Computed values

reaction HfCp(NH)Cl* → HfCp(NH)* + Cl* on Hf/N-terminated HfN(100)
functional: optB88-vdW//rev-vdW-DF2
remark: the same calculation in rev-vdW-DF2 missed its lab check
Ea from the adsorbed reactant: 0.71 eV